* Ti₂Zr₃O₁₀ [I4/mmm], under an applied pressure of 1.5 GPa: r²SCAN+rVV10 computed smallest direct gap 1.858 eV
* Na₆GeSe [P6̄m2]: DFT (PBEsol) density 2.272 g/cm³, mean distance to the nearest neighbour 2.942 Å, lattice constant a 5.157 Å, lattice constant c 9.189 Å, mean distance from the Ge site to its 11 nearest neighbours 3.152 Å
* tetradymite-type Sb2SeTe2 [R-3m], +2.25% biaxial strain in the (0001) plane, other dimensions held: PBE+D3(BJ) energy relative to the unstrained cell 9.392 meV/atom, mean in-plane stress, positive in tension 2.179 GPa
* AlGa₃P₂As₂ [Pmm2], +2% strain along [001], no Poisson relaxation: DFT (PBE) computed smallest direct gap 0.931 eV